Simulation summary

Compound; Space group; Case; Functional; Remark; Formation energy [eV per atom]; lab value
Rh2CuAl; Pmm2; -; r2SCAN; -; -0.42; -
zirconium silicide (Zr2Si); I4/mcm, no. 140; -; PBE; -; -0.80; formation enthalpy -50 kcal/mol, or -0.723 eV/atom (CuAl2 type, 298 K)
HfNbC2; I41/amd; -; PET-OMAD-S (machine-learned potential); -; -0.86; -
Pt-Cu compound PtCu; Pmmn, no. 59; -; PET-OMAD-S (machine-learned potential); -; -0.09; -
TiSiC2; P3m1, no. 156; -; PET-OMAD-S (machine-learned potential); -; -0.10; -
AgCuSn2; P3m1; -; r2SCAN; -; 0.28; -
silver platinum chloride (Ag2PtCl6); Fm-3m, no. 225; -; r2SCAN; -; -0.49; -
titanium tungsten nitride (TiWN2); P-6m2, no. 187; -; MACE-MPA-0 (machine-learned potential); -; -0.92; -
Pt-Cu-Al compound Pt2CuAl; I-4m2, no. 119; -; SevenNet-l3i5 (machine-learned potential); -; -0.60; -
Li-Al-Zn compound Li2AlZn; Pmma, no. 51; 2/2 SL; PBEsol; -; -0.22; -
ZrTi2C3; P-3m1; -; WC; -; -0.87; -
tantalum titanium carbide (TaTi3C4); Pm-3m, no. 221; -; PBE; -; -0.88; -
tantalum molybdenum carbide (TaMoC2); P-3m1, no. 164; -; PBEsol; -; -0.13; -
hafnium tantalum carbide (HfTa2C3); P-3m1, no. 164; -; AM05; -; -0.80; -
La-In compound LaIn3; Pm-3m, no. 221; -; LDA; -; -0.55; formation enthalpy -209 kJ/mol (AuCu3 type, 298 K, calorimetry)
MgGeP2; I-42d; -; PET-OMAD-S+D3(BJ) (machine-learned potential); -; -0.26; -
Hf3CN2; P-3m1, no. 164; -; r2SCAN+D3(BJ); -; -1.74; -
PbAlGeH; P3m1, no. 156; -; LDA; -; 0.10; -
titanium aluminum nitride (Ti2AlN); P63/mmc, no. 194; -; MACE-MPA-0 (machine-learned potential); -; -1.20; -
strontium germanide (SrGe2); P-3m1, no. 164; -; LDA; -; -0.57; -
Ca-Tl-Cd compound Ca3Tl2Cd; P-3m1, no. 164; -; r2SCAN; doubtful: it includes the strain energy of another functional's geometry; -0.48; -
HfOs; Pm-3m; -; PET-OMAD-S (machine-learned potential); -; -0.65; formation enthalpy -0.484 eV/atom
Ni-Ag-Ru compound NiAgRu2; P4/mmm, no. 123; -; LDA; -; 0.50; -
AlB2-type ZrB2; P6/mmm, no. 191; -; PBEsol; -; -1.08; formation enthalpy -1.0668 eV/atom